PBE0-D3(BJ) on r2SCAN+rVV10 geometries gives the reaction Ta-O + H2S → Ta-SH + H-O of one molecule with one Ta-O bond in amorphous Ta2O5 network (breaking one 1.84 Å bond, chosen for its low saddle-point energy, between an attacked Ta with 6 O ligands and a leaving O linking 2 Ta at an angle of 141°) (remark: barely checked against measurements; a learned potential made the glass; other bonds change too; probably about 0.2 eV too low, to judge by coupled cluster on molecules; the search is unsure in glasses with a metal; the attacked bond doesn't fully break; a higher saddle may lie on the way) a transition-state energy relative to the gas-phase molecule and pristine glass of 0.69 eV.
ωB97X-D3(BJ) gives the vapor-phase ligand metathesis of InF3 with BCl3 giving InClF2 and BCl2F a ΔS_rxn at 298 K and 1 bar of 16.1 J/(mol K) and a zero-point energy correction to the reaction enthalpy of 2.4 kJ mol⁻¹.
r2SCAN-D4/SMD//B3LYP-D4 gives the oxidation of the Si–Ge bond in Si(OH)3-GeH3 (a cluster model of SiGe) by aqueous H2O2 in the presence of HCl (3 extra explicit H2O, preassociated etchant at 1 mol/L, multistep oxidation) (remark: this method missed its lab check; ωB97M-V's barriers for Ge and SiGe are far above those from measured etch rates) a ΔG‡(25 °C, largest rise from reactants or any earlier minimum) of 50.9 kJ mol⁻¹ and a log₁₀(k_TST/s⁻¹) per bond (25 °C, [preassociated etchant] = 1 M) of 3.9.
PBE0-D3(BJ)//ωB97X-D3(BJ) gives the reactant complex of the gas-phase protolysis Nb(CH3)3Cl2 + N2H4 → Nb(NH2NH)(CH3)2Cl2 + CH4 (singlet) (remark: not checked against measurements) an enthalpy minus the summed enthalpies of the isolated reactants, all at 298 K of -55.4 kJ mol⁻¹.
r2SCAN predicts that an O atom (bonded to 3 In; 2.80 Å from the defect) at an O vacancy with one H 2.7 Å away (charge -1; as H on metal; the missing O was bonded to 3 In and 1 Zn; the metals nearest to the vacant site are In at 1.5 Å, In at 2.1 Å, Zn at 2.2 Å, In at 2.4 Å and In at 3.7 Å) in amorphous In-Zn oxide (In:Zn = 2:1) (remark: not checked against measurements; a learned potential made the glass; it may ionize in a larger cell; metals trap two of the electrons, and in HSE06 such forms are almost never as stable as charge +1; without the cell's charged background, about 0.2 eV higher per unit of positive charge; with the core hole its sign may differ) has an initial-state contribution to the O 1s binding energy shift from the average over O atoms in the defect-free film of -0.12 eV and an initial-state O 1s core-level shift (CLS) from the same atom's binding energy in the pristine structure of 0.02 eV.
r2SCAN molecular dynamics gives one impact of a neutral 5 eV F atom on amorphous SiO2 surface with a free OH density of 1.4 nm⁻² (incident along the normal, aimed at a point 0.1 Å from the highest Si atom, on a line that passes 1.28 Å from O at the top and 1.96 Å from H 0.1 Å above the top, slab at 0 K, depths below the host's highest atom, negative above it) (remark: one trajectory, not a mean; a learned potential made the glass) a depth z of the projectile 1.3 fs into the simulation of -2.56 Å, a depth z of the projectile 9.9 fs into the simulation of -1.93 Å, a depth z of the projectile 18.5 fs into the simulation of -1.30 Å, a depth z of the projectile 28 fs into the simulation of -0.70 Å, a depth z of the projectile 34 fs into the simulation of -0.47 Å and a depth z of the projectile 47.5 fs into the simulation of -0.63 Å.
HSE06 on r2SCAN geometries gives a Zn atom (bonded to 3 O; 3.45 Å from the defect) at an O vacancy (charge +2; the missing O was bonded to 4 Zn; nearest metals Zn at 1.9 Å, Zn at 2.2 Å, Zn at 2.5 Å, Zn at 2.5 Å and Zn at 3.3 Å) in a-InZnO (In:Zn = 1:5) (remark: such values missed their lab check; a learned potential made the glass) a QCC C_Q for Zn-67 of 53.8 MHz.
r2SCAN on HSE06 geometries predicts that C on O's site next to Sr on Zr's site in monoclinic ZrO2 (space group P21/c) (charge -1, spin 1/2, on the O site with 3 Zr at a mean 2.09 Å, about C1 symmetry, nucleus: Zr with 7 O at 2.05 to 2.27 Å, 3.13 Å from the atom with the most spin) has a spin density integrated over the atom's Voronoi cell of 0.013 electrons.
HSE06 on r2SCAN geometries predicts that a Ga atom (bonded to 4 O; 2.31 Å from the defect) at interstitial H (charge -1; as H on metal; nearest metals In at 1.9 Å, In at 2.1 Å, Ga at 2.3 Å, Ga at 2.6 Å and In at 2.8 Å) in amorphous indium gallium zinc oxide with an atomic ratio of In:Ga:Zn = 10:1:1 (remark: such values missed their lab check; a learned potential made the glass; usually not the lowest form at this charge) has a C_Q(⁷¹Ga) of 14.9 MHz.
binary-encounter-Bethe (BEB) theory on G0W0 levels//ωB97X-D3(BJ) gives gaseous GeMe(SiH3) (name: methyl(silyl)germanium) (remark: not checked against measurements) a total electron-impact ionization cross section at 10 eV of 0.539 Å², a total electron-impact ionization cross section at 12 eV of 1.44 Å², a total electron-impact ionization cross section at 15 eV of 3.29 Å², a total electron-impact ionization cross section at 20 eV of 6.48 Å², a total electron-impact ionization cross section at 30 eV of 10.3 Å² and a total electron-impact ionization cross section at 50 eV of 12.5 Å².
LAK on r2SCAN geometries gives an O atom (bonded to 3 Ga; 3.63 Å from the defect) at an O vacancy (charge +2; the missing O was bonded to 2 Ga and 1 Zn; nearest metals Zn at 2.2 Å, Ga at 2.9 Å, Ga at 3.4 Å, Ga at 3.4 Å and Zn at 3.4 Å) in a-GaZnO (Ga:Zn = 2:1) (remark: such values missed their lab check; a learned potential made the glass; includes a lasting rearrangement of the glass) a ¹⁷O QCC (C_Q) of 5.58 MHz.
harmonic transition-state theory on RPBE//rev-vdW-DF2 predicts that SiH(CH3)3* → SiH(CH3)2* + CH3* on Ru(0001) with 5.9 CH3/nm² preadsorbed (in-plane cell area 1.02 nm²) (remark: any barrier to entering the layer is left out; only an estimate, as no saddle converged; may be too fast, as any rise to the separated fragments isn't counted) has a log10 of the reactive sticking probability at 300 °C, assuming no blocking by the layer of -20.8.
HSE06 predicts that an O vacancy with extra NH, near the a-Al2O3/a-SiO2 interface (1.2 Å from interface 1 on the amorphous Al2O3 side) (remark: one site in one model) has a M_tot (spin) for charge state 0 of 0.00 μ_B.
r2SCAN predicts that a defect pair of the hydrogen interstitial and the hydrogen interstitial (H_i–H_i) in zinc blende ZnSe (space group No. 216) (charge 0, atom: Se with 4 Zn at 2.44 to 2.49 Å, 2.9 Å from the defect) has a ground-state q_Bader(Se) of -0.79 e and a change in Se Bader charge relative to the perfect crystal of 0.01 e.
r2SCAN molecular dynamics predicts that one impact of a neutral 25 eV Cl atom on fluorinated monoclinic HfO2(-111) with 18.3 × 10¹⁴ F atoms/cm² (at normal incidence onto a 0 K slab, aimed 0.1 Å from the highest Hf, flight line 0.54 Å from F (1.8 Å above the top) and 0.10 Å from Hf (at the top), depth below the top host atom, heights above it negative) (remark: one trajectory, not a mean) has a depth z of the projectile 35 fs into the simulation of -1.95 Å, a depth z of the projectile 48.3 fs into the simulation of -1.68 Å, a depth z of the projectile 79.5 fs into the simulation of -1.95 Å, a depth z of the projectile 123.1 fs into the simulation of -1.89 Å, a depth z of the projectile 149 fs into the simulation of -1.98 Å and a depth z of the projectile 221 fs into the simulation of -2.07 Å.
harmonic transition-state theory on RPBE//rev-vdW-DF2 predicts that RhCl(CO)2* dissociation to Rh(CO)2* + Cl* on Si/Rh(211) with 3.7 Si atoms/nm² (in-plane cell area 1.07 nm²) (remark: no saddle, as the path falls straight to the products; may be too fast, as any rise to the separated fragments isn't counted) has a log10 of the reactive sticking coefficient at 300 °C of 0.0.
HSE06 gives Li on Al's site next to Si on Al's site in wurtzite AlN (space group P63mc) (in its lowest form at each charge) (remark: not checked against measurements) a defect relaxation volume for q = 0 of -0.5 Å3, a rate of change of formation energy with (001) in-plane biaxial tensile strain at charge 0 of -45 meV/%, a minimum ∂E_form/∂ε over orientations, uniaxial tension along [100] with lateral relaxation, charge state 0 of -27 meV/% and a dE_f/dε for uniaxial stress ∥ [100] (ε > 0 in tension, q = 0, max. over orientations) of -10 meV/%.
r2SCAN on r2SCAN+rVV10 geometries predicts that a C atom (in C6H18N3Ti; bonded to 3 H and N; one of 6 alike) of the adsorbed product of the step Ti(NMe2)4 → Ti(NMe2)3* + NMe2* on bare Cu(100) slab (adsorption density 0.99 nm⁻²) (remark: the product may have lower forms) has a Bader atomic charge q(C) in the electronic ground state of 0.42 e and a spread of initial-state C 1s binding-energy shifts over like sites (maximum minus minimum) of 0.23 eV.
HISS gives O_i near the a-Al2O3/a-InGa3Zn2O8 interface (3.6 Å into amorphous Al2O3 from interface 1, bonded to 1 Al + 1 O at charge +1 and to 4 Al at charge -2, E_F at the VBM of amorphous InGa3Zn2O8, relative to O2 molecules) (remark: one site in one model; not checked against measurements) an E_f (q = +1) of -0.47 eV, an E_f (q = 0) of 1.05 eV, an E_f (q = -1) of 3.91 eV and an E_f (q = -2) of 6.52 eV.
ωB97M-V/SMD//B3LYP-D4 with no outer waters predicts that aqueous [Mo(C2H3O2)(OH)3(H2O)2] (distorted octahedral, triplet, ligand bound by 1 carboxyl O; ligand, in any protonation state: acetate) has a partial charge on Mo from IAO population analysis of 1.69 e, an intrinsic atomic orbital (IAO) charge of the acetato ligand of -0.60 e, a mean IAO partial charge on the H₂O ligands of 0.16 e, a mean IAO charge of the hydroxo ligands of -0.47 e, a most positive H atomic charge (IAO) of 0.443 e and an atomic spin population of molybdenum of 1.90.
LAK on r2SCAN geometries predicts that an O atom (bonded to 3 Ga; 3.50 Å from the defect) at interstitial H (charge -1; as a hydroxyl; nearest metals Ga at 2.4 Å, Ga at 2.5 Å, Ga at 2.9 Å, Ga at 3.0 Å and Ga at 3.2 Å) in amorphous Ga-Zn oxide (Ga:Zn = 5:1) (remark: such values missed their lab check; a learned potential made the glass; metals trap two of the electrons; includes a lasting rearrangement of the glass) has a ¹⁷O QCC (C_Q) of 5.98 MHz.
LC-ωPBE-D3(BJ)/SMD//B3LYP-D4 predicts that F⁻ attack on the Si-Si bond of SiH3-SiH3 in aqueous solution (silicon cluster model) (6 additional explicit water molecules, 1 M etchant, associative mechanism) (remark: this method missed its lab check; rough, as its top isn't a saddle) has a ΔG‡(25 °C, largest rise from reactants or any earlier minimum) of 104.1 kJ mol⁻¹ and a log10 of the Eyring rate constant per bond (s⁻¹) at 25 °C and 1 M etchant of -5.4.
r2SCAN with HSE06 band edges predicts that vanadium (V, which isn't a vacancy) on Cd's site in zinc-blende CdS (space group F-43m) (remark: this method missed its lab check) has a lowest stable charge state of 0.00 e.
harmonic transition-state theory on optB88-vdW//rev-vdW-DF2 predicts that CH3OH* dissociation to CH2OH* + H* on Cl/Mo(110) with 5.3 Cl atoms/nm² (in-plane cell area 1.12 nm²) (remark: the same calculation in rev-vdW-DF2 missed its lab check on clean surfaces' barriers; the barrier may be too high, as the path starts above the reactants' lowest state; any barrier to entering the layer is left out) has a log10 of the reactive sticking probability at 300 °C, assuming no blocking by the layer of -6.1.
r2SCAN+rVV10 gives the reaction Si-N + CH3OH → Si-OCH3 + H-N of one molecule with one Si-N bond in SiOCN glass (H atomic fraction 11%, model stoichiometry Si40O40N18C10H14) (attack on one representative Si center with 1 O, 2 N and 1 C neighbors, breaking its 1.78 Å bond to the N that bridges 3 Si at 109° and 126° to that bond) (remark: the glass is a bond-switching model) a ZPE correction to the energy of the unreacted molecule next to the bond (relative to the free gas and bare glass) of 0.10 eV.
r2SCAN+rVV10 gives a surface Ta atom (bonded to 3 N, and to O and 2 C of the adsorbate; 0.1 Å above the adsorbate-free surface's top heavy atom) beside reacted Mo(CO)6 (split into C5MoO5 (on Ta) and CO (on Ta)) on bare θ-TaN(0001), ending in Ta (adsorption density 1.12 nm⁻²) (remark: the surface is metastable, as it has a lower form; other products may be lower) a smallest bond length d(Ta–N) of 2.22 Å, a maximum Ta–N bond length of 2.32 Å, a surface–adsorbate Ta–O bond length of 2.21 Å, a d_min(Ta_surf–C_ads) of 2.25 Å and a maximum bond length r_max(Ta–C_ads) of 2.27 Å.
LAK on r2SCAN geometries gives an In atom (bonded to 6 O at 2.07 to 2.27 Å) in amorphous indium gallium zinc oxide with an atomic ratio of In:Ga:Zn = 4:1:1 (melt-quench model no. 7, without defects) (remark: such values missed their lab check, which had only other elements; a learned potential made the glass) a C_Q(¹¹⁵In) of -224 MHz.
r2SCAN predicts that oxygen diffusion along the CSL heterointerface of Ir(111) and Ta-terminated TaN(0001) in the WC structure (16:13 surface unit cells, twist angle 13.9°, in-plane strain in TaN of 2.7% and 2.7%) (remark: this method missed its lab check; an idealized interface) has an energy penalty for substitutional occupancy by O relative to its most stable state there of 1.13 eV and an energy of interstitial O above the most favourable O configuration there of 0.00 eV.
r2SCAN molecular dynamics gives the N primary knock-on atom (PKA) in GaN (space group No. 186) (B4 (wurtzite) structure, knock-on atom with 4 bonds to Ga, 192-atom box at 0 K, knock-on direction [0.45 -1 0.55 0.56], 32° from aiming at a first neighbour, Ga atom at forward distance 1.6 Å and lateral offset 1.0 Å, one simulation with 15.7 eV initial kinetic energy) a primary knock-on atom (PKA) kinetic energy E_k at a simulation time of 26.14 fs of 2.01 eV, a primary knock-on atom (PKA) kinetic energy E_k at a simulation time of 39.17 fs of 0.45 eV, a primary knock-on atom (PKA) kinetic energy E_k at a simulation time of 59.54 fs of 0.79 eV, a primary knock-on atom (PKA) kinetic energy E_k at a simulation time of 87.34 fs of 0.26 eV, a primary knock-on atom (PKA) kinetic energy E_k at a simulation time of 131.26 fs of 0.15 eV and a primary knock-on atom (PKA) kinetic energy E_k at a simulation time of 197.24 fs of 0.49 eV.
r2SCAN predicts that RuSi (space group No. 221) (relaxed [111] tensile loading at a fixed hydrostatic pressure of −2 GPa, stress and strain measured from equilibrium at that pressure) (remark: past the first instability in r2SCAN) has a dilatation at 22.5% applied strain in tension of 9.1 %, a dilatation at 25% applied strain in tension of 10.1 %, a dilatation at 27.5% applied strain in tension of 11.0 %, a dilatation at 30% applied strain in tension of 12.0 % and a dilatation at 32.5% applied strain in tension of 12.9 %.
PBEsol on HSE06 geometries predicts that a defect pair of aluminum substituting for titanium and an oxygen vacancy (AlTi–VO) in tetragonal SrTiO3 (space group No. 140) (defect charge +2, electron spin 1/2, O lattice site with 4 O–Sr and 2 O–Ti distances averaging 2.49 Å overall, symmetry approx. C1) (remark: some of the distortion may be the host's own) has a total net spin on aluminum atoms of -0.01 electrons, a total net spin on oxygen atoms of 1.04 electrons, a total net spin on strontium atoms of -0.01 electrons and a total net spin on titanium atoms of -0.03 electrons.
r2SCAN gives magnesium diffusion by exchange with a vacancy in ScAl (space group No. 221) (Al-site substitutional–vacancy pair, vacancy also on the Al site) (remark: not checked against measurements) a solute–vacancy binding energy (positive = attractive) of -0.01 eV.